Calculated properties

A (102)-oriented surface of Cu2InBSe4 (space group #82) (terminated by Se over Cu2InBSe2, from the bulk band edges) was studied in r2SCAN, where its CBM depth below vacuum equals 4.22 eV. Within r2SCAN, a (103)-oriented surface of PrMn2Si2 (space group #139) (terminated by Mn over Si) (remark: 4f moments left out) is found to have a local magnetic moment of the topmost Mn atoms of 3.85 Bohr magnetons. Within r2SCAN with HSE06 band edges, Li on the Dy site (Li_Dy) in Li3DySb2 (space group #164) (defect formation energy minimized over growth conditions) (remark: further charges may be stable) is found to have a formation energy at the VBM for charge state 0 of 0.29 eV, a formation energy at the VBM for charge state -1 of 0.29 eV and a formation energy at the VBM for charge state -2 of 0.32 eV. Within r2SCAN, a substitutionally disordered alloy of Ni3Ge0.5Fe0.5 (space group #221) is found to have a mean abs. μ_spin in Ni spheres of 0.57 Bohr magnetons and a mean abs. μ_spin in Fe spheres of 3.23 Bohr magnetons. Within r2SCAN+rVV10 with HSE06 band edges, Cu-site Cr (Cr_Cu) in BaCu2GeSe4 (space group #152) is found to have a number of unpaired electrons (q = +1) of 4 and a number of unpaired electrons (q = 0) of 5. O-site F (F_O) in LiNbO3-type zinc metagermanate (space group #161) (defect formation energy minimized over growth conditions) was studied in r2SCAN with HSE06 band edges, where its defect formation enthalpy with the Fermi energy at midgap equals -0.59 eV. The (10-1) surface of Y2MnCrO6 (space group P21/c) (ending in 2 O over O, from the bulk band edges) was studied in r2SCAN+U, where its CBM depth below vacuum equals 3.95 eV. Within RPA+ on HSE06's orbitals, Ar_i migration in β-gallium oxide (q = 0) (remark: this method missed its lab check) is found to have an energy barrier to migration along [0 1 0] of 0.33 eV. Within r2SCAN+rVV10, La2GeAt2 (space group #164) is found to have an energy per unit area required to peel a layer from the bulk of 13.7 meV/Å², a per-atom exfoliation energy of 48 meV/atom and an interlayer binding energy for an energetically more favourable stacking of 14.2 meV/Å². Within r2SCAN, a substitutionally disordered alloy of Ca(LuxAl1−x)2O4 (x = 0.375) (space group #62) is found to have an average Lu–O bond length of 2.19 angstrom and an average Al–O bond length of 1.98 angstrom. Within r2SCAN with HSE06 band edges, an Ag vacancy (V_Ag) in fischesserite Ag3AuSe2 (defect formation energy minimized over growth conditions) is found to have a formation energy at the VBM for charge state 0 of 0.60 eV and a formation energy at the VBM for charge state -1 of 0.64 eV. Within r2SCAN+rVV10, the (011) surface of Cs2Au2SnS4 (space group Fddd) (ending in Cs over S) is found to have a tensile surface stress τ averaged over in-plane directions of 0.2 N/m. Se on the Sb site (Se_Sb) in antimonselite (antimony selenide) (4c site (0.03, 0.25, 0.17), most favorable growth conditions for this defect) was studied in r2SCAN+rVV10 with HSE06 band edges (remark: further charges may be stable), where its defect formation enthalpy with the Fermi energy at midgap equals 0.62 eV. Within r2SCAN, a (101)-oriented surface of WBe12 (space group #139) (terminated by a half-occupied layer of Be over Be and 4 Be) is found to have a WF of 4.70 eV. Within r2SCAN, a substitutionally disordered alloy of HfxZr1−xC (x = 0.5) (space group #225) is found to have an average Hf–C bond length of 2.33 angstrom and an average Zr–C bond length of 2.35 angstrom. Within r2SCAN, the (101) surface of MgZrNi2Bi2 (space group I-42d) (ending in Ni over MgBi, from the bulk band edges) is found to have a CBM depth below vacuum of 3.62 eV. P-site S (S_P) in AgP15 (space group #2) (2i site at (0.37, 0.55, 0.63), under the growth conditions most favorable for the defect) was studied in r2SCAN+rVV10 with HSE06 band edges (remark: further charges may be stable), where its formation energy at the VBM for charge state +1 equals -0.48 eV, its formation energy at the VBM for charge state 0 equals 0.70 eV and its formation energy at the VBM for charge state -1 equals 1.89 eV. Interstitial Ti (Ti_i) in zinc-blende cadmium telluride (defect formation energy minimized over growth conditions) was studied in r2SCAN+rVV10 with HSE06 band edges (remark: further charges may be stable), where its defect formation enthalpy with the Fermi energy at midgap equals 1.63 eV. La on the Sn site (La_Sn) in La2SnS5 (space group #55) was studied in r2SCAN with HSE06 band edges (remark: further charges may be stable), where its number of unpaired electrons (q = 0) equals 1 and its number of unpaired electrons (q = -1) equals 0.00. Be on Ga's site next to O on As's site in zinc-blende GaAs (space group F-43m) was studied in HSE06, where its magnetic moment (q = 0) equals 0 Bohr magnetons. Within r2SCAN, a (10-11)-oriented surface of hcp rhenium (terminated by Re over Re) is found to have a perpendicular relaxation of the outermost rhenium atoms away from the slab's central plane of -0.07 angstrom. Within r2SCAN with HSE06 band edges, a Nb vacancy (V_Nb) in Nb2NiRuSn2 (space group #122) (defect formation energy minimized over growth conditions) is found to have a formation energy at the VBM for charge state -2 of 3.67 eV and a formation energy at the VBM for charge state -3 of 4.26 eV. Within r2SCAN with HSE06 band edges, O-site F (F_O) in BaZn2(PO4)2 (space group #14) (Wyckoff position 4e (0.44, 0.65, 0.62), at the chemical potential limit most favorable to the defect) is found to have a formation energy at the VBM for charge state +1 of -2.53 eV and a formation energy at the VBM for charge state -1 of 5.45 eV. A (010)-oriented surface of TiW (space group #59) (terminated by TiW over TiW) was studied in r2SCAN, where its WF equals 3.62 eV.